First-principles data

According to DFT (LDA), simple cubic elemental bismuth (space group Pm-3m, #221) has a c44 of 6.55 GPa and a νH of 0.336. In the lab, Bi (R-3m) shows a Poisson's ratio of 0.33 (isotropic). At the rev-vdW-DF2 level, trigonal WNbSe2Te2 (space group P3m1, #156) (+1.6% equibiaxial strain in (0001), other strain components zero) shows an average distance from each atom to its closest neighbor of 2.673 angstrom, a minimum first-shell coordination distance d_min of Se of 2.584 angstrom and a maximum first-shell Se–neighbour separation r_max of 2.632 angstrom. According to non-SCC DFTB (tight binding), beta-tridymite SiO2 (space group P63/mmc) (+1.6% uniaxial strain along [0001], other dimensions held) has a strain energy per atom of 3.472 meV atom⁻¹ and a uniaxial tensile stress (negative in compression) of 4.270 GPa. At the DFT (PBEsol) level, orthorhombic Ni4As3Bi (space group Pmm2, #25) (-1% [100] uniaxial strain) shows a calculated band gap Eg of 0.0 eV. At the DFT (PBE) level, orthorhombic LiGaAsCl (space group I2_12_12_1, #24) shows a directionally averaged hole effective mass (harmonic mean) of 0.754 m_0, a GH of 11.39 GPa, a modulus of elasticity (Hill average) of 29.88 GPa, a νH of 0.312 and a longitudinal wave speed cL in a polycrystal of 3.558 km s⁻¹. At the AM05 level, cubic CoMgCr4O8 (space group F-43m, #216) (remark: not the ground state) shows a total magnetic moment per atom of 1.1 μB/atom. According to DFT (PBE), CsRbAu2 (space group P4/mmm) has a bulk modulus of 11 GPa. According to HSE03, wurtzite cadmium monosulfide has a calculated band gap Eg of 1.9 eV. In experiments on it, the band gap is 2.42 eV (wurtzite, at Γ). According to HSE06@PBE, zinc-blende indium monophosphide (+2% isotropic strain within the (001) plane) has a calculated min. direct gap of 0.830 eV. In the lab, unstrained InP (sphalerite, F-43m) shows a band gap of 1.35 eV (at Γ). According to MACE-MPA-0+D3(BJ) (machine-learned potential), rhombohedral SrZr3O6 (space group R32, #155) (under 15 GPa pressure) has an average volume per atom of 12 Å^3/atom. According to DFT (r2SCAN), a two-dimensional (2D) nanosheet of VSe2 (vanadium(IV) selenide) (+2.4% in-plane biaxial strain) (remark: not the ground state; doubtful) has a total magnetic moment per atom of 0.4 μB/atom. At the HSE06@PBE level, double perovskite Ba2CaMoO6 (-1.5% isotropic strain within the (001) plane) shows a calculated min. direct gap of 3.966 eV. According to WC, tetragonal ordered TlCl0.5Br0.5 (space group P4/mmm, #123) has a minimum optical phonon frequency ω_min at the Γ point (imaginary modes negative) of 24.70 cm^-1. According to DFT (PBE), Li2PbO2 (space group C2/c) has a calculated min. direct gap of 2.512 eV. According to rev-vdW-DF2, orthorhombic TaTiCo6Al4 (space group Pmm2, #25) has an average DOS within approximately ±0.4 eV of the Fermi level of 0.593 states/eV per atom, a spin polarization near the Fermi level of 20.35 % and a largest local spin magnetic moment μ_spin of 0.546 μB. At the DFT (LDA) level, rhombohedral ScY2AlO6 (space group R3, #146) shows a directionally averaged hole effective mass (harmonic mean) of 1.633 m_0. According to DFT (PBE), HfSi4C5 (space group R3m) has an average volume per atom of 12 Å^3/atom. At the DFT (PBEsol) level, a sheet of In2SeS (-1% biaxial strain in its plane) shows a calculated min. direct gap of 1.747 eV. According to SevenNet-0 (machine-learned potential), hexagonal Zn2Sc2O5 (space group P6_3/mmc, #194) has a GH of 48.45 GPa, a modulus of elasticity (Hill average) of 130.6 GPa, a c11 of 228.8 GPa, a c12 of 143.0 GPa, a c13 of 80.62 GPa and a c33 of 226.5 GPa. According to HSE06@PBE, trigonal In2AlN3 (space group P-3m1, #164) (under 4 GPa pressure) has a calculated band gap Eg of 2.1 eV. According to MEAM (force field), rhombohedral Pt2Cu3 (space group R-3m, #166) (-1% isotropic strain within the (11-20) plane) has a strain energy per atom of 2.174 meV atom⁻¹ and a mean in-plane stress σ∥ (positive = tensile) of -2.596 GPa. At the DFT (PBE) level, tetragonal Sr3NbTi2O9 (space group P4/mmm, #123) (-4.5% equibiaxial strain in (001), other strain components zero) (remark: doubtful) shows an average DOS within approximately ±0.4 eV of the Fermi level of 0.164 states/eV per atom. According to DFT (PBE), tetragonal Ba4PbSn5O15 (space group P4/mmm, #123) (-2% isotropic strain within the (001) plane) has a unit-cell edge length a of 4.093 angstrom, a unit-cell edge length c of 21.15 angstrom, a D_calc of 7.450 g/cm^3, an average distance from each atom to its closest neighbor of 2.230 angstrom, a minimum first-shell coordination distance d_min of Sn of 2.047 angstrom and a maximum first-shell Sn–neighbour separation r_max of 2.125 angstrom. At the DFT (r2SCAN) level, hexagonal CuSn4P3 (space group P-6m2, #187) (under 1 GPa pressure) shows an average DOS within approximately ±0.2 eV of the Fermi level of 0.423 states/eV per atom. At the PBE+D3(BJ) level, WMoO2S2 (space group P-6m2) (-1% biaxial strain in the (0001) plane) shows an ε⊥ (normal to the (0001) plane) of 0.468 %. At the DFT (PBE) level, tetragonal ordered Mg0.5Cd0.5Te (space group P-4m2, #115) shows a heat of formation of -0.7 eV per atom. At the HSE06@PBE level, hexagonal MoSeTe (space group P-6m2, #187) shows a calculated min. direct gap of 0.799 eV. At the rev-vdW-DF2 level, tetragonal FeS (iron monosulfide) (space group P4/nmm, #129) shows an average DOS within approximately ±0.4 eV of the Fermi level of 0.684 states/eV per atom. According to DFT (PBEsol), orthorhombic NaTlZn2F6 (space group Pmm2, #25) (under 5 GPa pressure) has an electron band mass of 0.59 m_0. According to DFT (PBEsol), rhombohedral NaBiS2 (sodium bismuth disulfide) (space group R-3m, #166) (+1.5% isotropic strain within the (0001) plane) has a strain energy per atom of 2.853 meV atom⁻¹ and a mean in-plane stress σ∥ (positive = tensile) of 1.377 GPa. According to HSE06@PBE, tetragonal GeY2S4 (space group I-4m2, #119) (+2.25% [001] uniaxial strain) has a calculated min. direct gap of 2.014 eV. According to DFT (PBEsol), trigonal ordered Ga0.5Al0.5P (space group P3m1, #156) has a static relative permittivity of 12.